Simulation summary

amorphous In-Ga-Zn oxide (In:Ga:Zn = 1:3:6), O atom (bonded to 1 In, 1 Ga and 1 Zn; 2.72 Å from the defect) at interstitial H (charge -1; as H on metal; nearest metals Ga at 1.7 Å, Zn at 1.8 Å, Ga at 2.2 Å, Ga at 2.6 Å and In at 3.5 Å)
functional: LAK on r²SCAN geometries
remark: such values missed their lab check; a learned potential made the glass; usually not the lowest form at this charge; the sign means little, as η is near 1
¹⁷O QCC (C_Q): 4.38 MHz